Simulation summary

* bare Cu(111), (cyclopentadienyl)tris(dimethylamido)hafnium adsorbed on a full inhibitor layer of 2,2,6,6-tetramethyl-3,5-heptanedione (enol) (bound by Hthd → C11H19O2* + ½ H2; 1.3 per nm²), less one molecule per cell,, 1.48 nm² cell: transition-state theory on optB88-vdW//r2SCAN+rVV10 (remark: not checked against measurements; with estimated vibrations) kB T² d ln k_des/dT for molecular desorption at 250 °C 1.47 eV, log10[k_des,mol (s⁻¹)] at 150 °C 1.6, log10[k_des,mol (s⁻¹)] at 250 °C 5.0, log10[k_des,mol (s⁻¹)] at 350 °C 7.2
* IrH(CO)4 + SiH4 → Ir(SiH3)(CO)4 + H2 (silylation, gas phase): r2SCAN-D4//ωB97X-D3(BJ) (remark: not checked against measurements) enthalpy of activation at 298 K (singlet pathway, from separated reactants) 215.5 kJ mol⁻¹
* mono-H-terminated Si(111), one H per top-layer Si, etch step (*Si)GeF3 + F2(g) → *SiF + GeF4(g) (F2 breaking the last Ge-Si back bond), cell area 1.15 nm²: rev-vdW-DF2//r2SCAN+rVV10 (remark: not checked against measurements) ΔE_rxn (separated reactants → separated products) -5.95 eV
* an adatom of N on free-standing monolayer 2H-WS2: r2SCAN+rVV10 (remark: the same atoms are lower as another defect; such values missed their lab check) E(1+/0) - E_VBM 0.14 eV, donor ionization energy (1+/0) 1.83 eV, ε(+1/0) vs. vacuum -5.81 eV, acceptor ionization energy (0/1−) 1.34 eV, E_CBM - E(0/1−) 0.63 eV, ε(0/-1) vs. vacuum -4.61 eV
* model native oxide of Cu: Cu2O(100), bridging OH coverage 5.6 per nm², reaction Hf(NMe2)4 → Hf(NMe2)3* + NMe2* (Hf(NMe2)4 = tetrakis(dimethylamido)hafnium) at a full inhibitor layer of butylphosphonic acid (bound by BuPO3H2 + OH* → PC4H10O3* + H2O; 5.6 per nm²), cell footprint 1.43 nm², gas pressure set to 10 Pa: transition-state theory on rev-vdW-DF2//r2SCAN+rVV10 (remark: not checked against measurements; a surface atom is drawn up, over an unknown barrier; an inhibitor lifts off the surface, over an unknown barrier; from a constrained structure, not a true saddle; includes a rearrangement of the surface; its electronic state is in doubt; with estimated vibrations) log10 of the rate constant from the adsorbed state in s⁻¹ at 250 °C -46.5
* isolated system of two neutral tantalum atoms, lowest-energy electronic state found: scalar-relativistic r2SCAN HOMO level at 0.4 Å separation -3.44 eV, HOMO level at 0.45 Å separation -3.16 eV, HOMO level at 0.5 Å separation -2.13 eV, HOMO level at 0.6 Å separation -4.81 eV, HOMO level at 0.7 Å separation -5.07 eV, HOMO level at 0.8 Å separation -5.94 eV
* C-doped InAs (F-43m, 6.6×10²⁰ cm⁻³, 3.7% of As sites substituted), non-SOC calculation, ordered array of charge-neutral dopants, undoped r2SCAN+rVV10 cell parameters: HSE06 on r2SCAN geometries (remark: not checked against measurements) impurity scattering potential for holes (rms matrix element times cell volume) at q = 0.60 Å⁻¹ and 0.28 eV from the valence band edge 5 eV Å³
* α-Al2O3, H interstitial defect, defect charge +1, conc. 1E20 cm-3, w/o free-carrier scattering, directional avg.: PBEsol (partly with r2SCAN force constants) + T-matrix and Boltzmann transport (remark: the same calculation in r2SCAN missed its lab check on dopants that give free carriers; the defect's scattering is probably a little low) phonon thermal conductivity kph at 300 K for a Casimir length of 20 nm 11.7 W/m·K, phonon thermal conductivity kph at 300 K for a Casimir length of 100 nm 19.4 W/m·K, phonon thermal conductivity kph at 300 K for a Casimir length of 1000 nm 28.6 W/m·K
* monoclinic HfO2, N interstitial defect, charge -1, on the O site with 3 Hf at 2.04 to 2.14 Å, atom: N with 1 O at 1.51 Å and 3 Hf at 2.09 to 2.15 Å, part of the defect: PBEsol ΔSCF on r2SCAN geometries (remark: such values missed their lab check) N 1s BE shift referenced to the nitrogen-on-oxygen defect with charge -1 1.98 eV
* one Na atom on free-standing monolayer 1T-SnS2 with one S vacancy in the upper face, at the transition state for passing through: r2SCAN+rVV10 height above the mid-plane of the sheet 2.93 Å, Bader partial charge of sodium 0.90 e, nearest-neighbour Na–S distance 2.66 Å, structural deformation energy of the sheet 1.59 eV
* aqueous cleavage of the Si-C bond of Si(OH)3-CH2NH2 (a cluster model of a low-k film, as made or after a plasma) by acid hydrolysis with H3O⁺, 3 additional explicit water molecules, 1 M etchant, associative mechanism: ωB97M-V/SMD//B3LYP-D4 (remark: this method missed its lab check) free energy of the pre-reaction complex with respect to the isolated reactants at 25 °C -41.7 kJ mol⁻¹, free energy of the Si–O bond-forming transition state TS1 relative to the isolated reactants at 25 °C -3.5 kJ mol⁻¹, G_rel of the intermediate (adduct, 25 °C, separated reactants as reference) -3.6 kJ mol⁻¹, free energy of the second transition state (Si–C bond breaking, 2 hydrogen transfers) with respect to the isolated reactants at 25 °C 117.9 kJ mol⁻¹, free energy of the product complex with respect to the isolated reactants at 25 °C -151.2 kJ mol⁻¹
* α-quartz O2Si, complex formed by a B-for-Si substitution and a Mg-for-Si substitution, charge -2, spin 1/2, about C1 symmetry, nucleus: O with 1 B at 1.46 Å and 1 Si at 1.59 Å, 2.31 Å from the atom with the most spin: DD-PBE0 on HSE06 geometries isotropic ¹⁷O hyperfine constant A_iso -6.24 MHz, electron–nuclear dipolar coupling constant T for ¹⁷O (A∥ = A_iso + 2T) -7.80 MHz, ¹⁷O quadrupolar coupling constant CQ -6.08 MHz, net spin within the atom's Voronoi cell 0.038 electrons
* clean Ru(0001) surface, C atom (bonded to H and 2 C, and to 3 Ru of the surface; one of 2 alike) of intact adsorbed MgCp2, coverage 0.99 × 10¹⁴ cm⁻²: RPBE ΔSCF on r2SCAN+rVV10 geometries (remark: its lab check passed, but had no case like this; partly dissociated, with a bond stretched by over 18%) C 1s XPS peak position on a Fermi-referenced binding-energy scale calibrated with one measured line 284.93 eV
* Ir(111)-(2×2) with 0.25 ML of O in fcc sites, C atom (bonded to 3 H and N; C-N 1.45 Å; one of 2 alike) of intact adsorbed Ta(NMe2)5, coverage 0.98 × 10¹⁴ cm⁻²: r2SCAN on r2SCAN+rVV10 geometries (remark: at best metastable, as a reacted form is lower) C Bader charge (ground state) 0.35 e, Bader charge of C with the core hole (hole charge included) -0.78 e, number of electrons gained by the adsorbate on core-hole formation from Bader analysis, which overestimates the charge transfer 0.46
* gaseous GeMe3(NCO), name: (isocyanato)trimethylgermane: binary-encounter-Bethe (BEB) theory on Hartree-Fock orbitals with an ωB97M-V threshold (remark: not checked against measurements) total electron ionization (EI) cross-section maximum 15.5 Å², electron energy at the ionization cross section maximum 78 eV
* single gas-phase pair of neutral Mo and Sn atoms, lowest-energy state found, with respect to the isolated atoms: scalar-relativistic ωB97M-V (remark: not checked against measurements) interaction potential at an internuclear distance of 0.35 Å 8308.9 eV, interaction potential at an internuclear distance of 0.4 Å 5696.3 eV, interaction potential at an internuclear distance of 0.45 Å 4074.1 eV, interaction potential at an internuclear distance of 0.5 Å 3020.6 eV, interaction potential at an internuclear distance of 0.6 Å 1737.4 eV, interaction potential at an internuclear distance of 0.7 Å 1011.7 eV
* amorphous mixed oxide of indium, gallium and zinc in the atomic proportions 3:2:1, In atom (bonded to 5 O at 2.07 to 2.17 Å), quenched sample no. 2, free of defects: r2SCAN with semicore states (remark: such values missed their lab check, which had only other elements; a learned potential made the glass) ¹¹⁵In C_Q 217 MHz
* Sn-doped GaAs (F-43m, 8.1×10²⁰ cm⁻³, 3.7% of Ga sites substituted), periodically doped with neutral impurities, r2SCAN cell parameters from before doping, excluding SOC: HSE06 on r2SCAN geometries (remark: not checked against measurements) band velocity at the Fermi surface normalized to the undoped band's (corrected for the dopant array's band folding) 0.99, unfolded spectral weight at the Fermi level 89 %, site-projected band weight on Sn (Fermi surface) 9.4 %, Fermi-surface band character from the original atom on the dopant site, before substitution 2.3 %
* the gas-phase reaction SiH3OCH(CH2N(CH3)2)(CH3) → SiHOCH(CH2N(CH3)2)(CH3) + H2: ωB97M(2)//PBE0-D3(BJ) (remark: not checked against measurements) 298 K enthalpy of reaction 115.1 kJ mol⁻¹
* C6H6 adsorbed on Mo(110) precovered with 10.7 O per nm², 1.12 nm² cell: RPBE//rev-vdW-DF2 (remark: the same calculation in rev-vdW-DF2 missed its lab check on clean surfaces; the layer rearranges into a higher form than its reference, and a lower one may exist; the layer has a lower arrangement that the search missed) E_ads (negative if bound) 0.34 eV, change in E_ads with respect to the pristine surface (positive = less strongly bound) 1.28 eV
* activated complex in the gas-phase reaction between HfCl4 and cyclic NHSiH2NHSiH2 yielding Hf(NHSiH2NHSiH2Cl)Cl3, singlet path; second reactant: a molecular model of a silazane ring of two Si; surface modeled: silicon nitride: ωB97X-D3(BJ) forming Si–Cl bond length 2.41 Å, forming-bond Si-Cl Mayer BO 0.55
* HMe-amd adsorbed on Al-terminated RuAl(100), HMe-amd: N,N'-dimethylacetamidine: detailed balance with unit sticking on r2SCAN+rVV10//rev-vdW-DF2 (remark: the same calculation in rev-vdW-DF2 missed its lab check on binding energies) log10 k_des (s⁻¹) at 200 °C 0.1, log10 k_des (s⁻¹) at 300 °C 3.5, log10 k_des (s⁻¹) at 400 °C 5.9
* yttrium iridium silicide YIrSi [Pnma, no. 62], after r2SCAN structural relaxation, unit cell with b < a < c: DFT (PBEsol) G/A (ballistic) across (001) 0.250 ×10¹⁵ S/m², G/A (ballistic) across (100) 0.246 ×10¹⁵ S/m², G/A (ballistic) across (010) 0.323 ×10¹⁵ S/m², G/A (ballistic) across (110) 0.309 ×10¹⁵ S/m², G/A (ballistic) across (101) 0.248 ×10¹⁵ S/m², G/A (ballistic) across (011) 0.330 ×10¹⁵ S/m²
* bare C54-TiSi2(001), surface Si atom (bonded to 3 Si and 4 Ti, and to C of the adsorbate; 0.1 Å above the adsorbate-free surface's top heavy atom) beside intact adsorbed pyrrole, coverage 0.64 per nm²: r2SCAN ΔSCF on r2SCAN+rVV10 geometries (remark: its lab check passed, but had no case like this; the thin slab distorts; the surface is metastable, as it has a lower form) Si 2p3/2 XPS peak position on a Fermi-referenced binding-energy scale calibrated with one measured line 99.29 eV, XPS chemical shift of Si 2p3/2 from the substrate component 0.31 eV, Si 2p3/2 initial-state shift vs. the substrate line 0.30 eV, Si 2p3/2 final-state shift vs. the substrate line 0.01 eV